DFT results

monoclinic Ga₃AlSb₂As₂ (space group Pm); LAK (remark: doubtful: it includes the strain energy of another functional's geometry); mixing energy relative to Ga₃AlAs₄ and Ga₃AlSb₄ in the Pm structure 29.32 meV per atom
monoclinic Ga₃AlSbAs₃ (space group Pm); PBE0 (remark: doubtful: it includes the strain energy of another functional's geometry); mixing energy relative to Ga₃AlAs₄ and Ga₃AlSb₄ in the Pm structure 16.96 meV per atom